Simulation summary

Formula	Space group	System	Theory	Remark	Average DOS within approximately ±0.4 eV of the Fermi level [states/eV per atom]
LaB6	Pm-3m	Al substituting for B, 4.17% Al	GGA-PBEsol	doubtful	0.139